Simulation summary

According to revTPSS, SrPbCuO3 in C2/c (remark: doubtful: it includes the strain energy of another functional's geometry) has an enthalpy of mixing ΔH_mix from the Immm end members Sr2CuO3 and Pb2CuO3 of -17.81 meV/atom.